Calculated properties

Q: What does PBE0-D3(BJ)//ωB97X-D3(BJ) give for the gas-phase ion-pair formation e⁻ + BMe3(NHMe2) → BMe2(NHMe2)⁺ + CH3⁻ + e⁻ (remark: not checked against measurements)?
A: The reaction threshold energy from thermochemistry at 0 K is 8.31 eV.